{"compound": "LuAuGe", "space_group": "P63mc", "method": "PBE", "remark": "doubtful", "density of states N(E) averaged over approximately EF ± 0.2 eV [states/eV per atom]": 0.139}